First-principles data

AM05 gives the (100) face of ordered InP0.8As0.2 [I-4] (14.0 Å film) a valence band maximum below the vacuum level of 4.3 eV.
HSE06 hybrid DFT gives Te substituting for I in a sheet of RhClI2 (1 in 16) (remark: doubtful) a valence band maximum below the vacuum level of 6.6 eV.
r2SCAN-L predicts that the (100) surface of Ga5P2Sb3 [Imm2] (8.3 Å film) has a valence band maximum below the vacuum level of 5.0 eV.
GAM predicts that the (100) face of ordered Ga0.2Al0.8P0.4As0.6 [I-4m2] (5.9 Å film) has a valence band maximum below the vacuum level of 5.3 eV.
r2SCAN meta-GGA predicts that the (100) surface of AgVF6 [C2/m] (7.8 Å film) has a valence band maximum below the vacuum level of 7.8 eV.
r2SCAN meta-GGA predicts that the (100) face of Hg1 S3 Zn2 [Imm2] (5.8 Å film) has a valence band maximum below the vacuum level of 6.1 eV.
As measured, SiC (cubic, F-43m) has an ionisation energy of 7 eV (photoemission threshold). WC predicts that the (010) surface of SiC [Cm] (4.4 Å film) has a valence band maximum below the vacuum level of 4.9 eV.
HSE03 predicts that the (10-10) face of Bi1 Cs1 Sn1 [P6_3mc] (4.0 Å film) has a valence band maximum below the vacuum level of 4.0 eV.
HISS gives the (11-20) surface of Zr2N2Te [P63/mmc] (7.3 Å film) a valence band maximum below the vacuum level of 6.0 eV.
r2SCAN+D3(BJ) gives a freestanding sheet of Br2 Se1 Sr2 [R-3m] (2 layers) a valence band maximum below the vacuum level of 7.0 eV.
r2SCAN meta-GGA gives a (001)-cut slab of Ca1 F4 Mg1 (about 8 Å thick (on the ordered crystal's own axes)) a valence band maximum below the vacuum level of 7.9 eV.
HISS predicts that the (110) face of zincblende zinc polonide (15.5 Å film) has a valence band maximum below the vacuum level of 5.3 eV.
r2SCAN+D3(BJ) gives the (010) face of Ba2 Hf1 O1 S3 [Immm] (5.0 Å film) a valence band maximum below the vacuum level of 4.8 eV.
mBEEF predicts that a sheet of CrI3 has a valence band maximum below the vacuum level of 6.4 eV.
vdW-DF-C09 gives the (010) face of Cl3 Cs1 K2 [Immm] (9.8 Å film) a valence band maximum below the vacuum level of 5.6 eV.
vdW-DF2 gives the (110) surface of K5H3F2 [C2/m] (14.6 Å film) a valence band maximum below the vacuum level of 4.0 eV.
vdW-DF2 predicts that the (100) face of Ru1 Se4 W2 [P-1] (13.1 Å film) has a valence band maximum below the vacuum level of 5.2 eV.
DFT (PBEsol) gives the (010) face of Pb1 Se6 Sn5 [C2/m] (12.7 Å film) a valence band maximum below the vacuum level of 4.6 eV.
r2SCAN+D3(BJ) predicts that a freestanding sheet of ordered GaTe0.5S0.5 [C2/m] (2 layers) has a valence band maximum below the vacuum level of 5.4 eV.
HSE06 hybrid DFT gives the (001) face of Gd2 O5 Zr1 [Cmcm] (16.3 Å film) a valence band maximum below the vacuum level of 4.8 eV.
AM05 predicts that a (10-10)-cut slab of Ag2 La1 Li1 P2 (about 15 Å thick (on the ordered crystal's own axes), with Au for the outermost Ag) has a valence band maximum below the vacuum level of 3.3 eV.
r2SCAN+D3(BJ)-ATM gives a neutral O vacancy in a sheet of CaOCl (24-atom cell) a valence band maximum below the vacuum level of 7.7 eV.
EV93 predicts that the (010) surface of ScO2 [C2/m] (10.1 Å film) has a valence band maximum below the vacuum level of 4.1 eV.
HSE06+D3 gives a freestanding sheet of Bi1 Cu1 P2 Se6 [R-3] (1 layer) (remark: doubtful) a valence band maximum below the vacuum level of 6.3 eV.
DFT (PBEsol) predicts that the (110) face of wolframite-type magnesium molybdate (3.6 Å film) has a valence band maximum below the vacuum level of 7.0 eV.
HISS gives the (100) surface of Cd3Zn2S5 [C2] (13.4 Å film) a valence band maximum below the vacuum level of 7.1 eV.
TASK gives the (100) face of Ca2 Cr1 N3 [P-1] (4.7 Å film) a valence band maximum below the vacuum level of 2.1 eV.
N12-SX gives the (10-10) face of β-beryllium nitride (9.8 Å film) a valence band maximum below the vacuum level of 5.5 eV.
HLE17 predicts that the (11-20) face of ordered Cs0.5K0.5CdP [P-3m1] (4.4 Å film) has a valence band maximum below the vacuum level of 3.0 eV.
r2SCAN+rVV10 gives a freestanding sheet of ordered WSe0.5Te1.5 [P2_1/m] (1 layer) (remark: doubtful) a valence band maximum below the vacuum level of 5.1 eV.
DFT (PBEsol) gives the (11-20) face of Mg1 Pb3 S5 Sn1 [R3m] (8.1 Å film) (remark: doubtful: the cells may differ in a second way, such as a distortion that only some of them made, so their differences needn't come from the stated change) a valence band maximum below the vacuum level of 4.6 eV.
WC gives the (10-10) face of Cd1 Pb2 Se2 Te1 [P-3m1] (11.1 Å film) a valence band maximum below the vacuum level of 4.9 eV.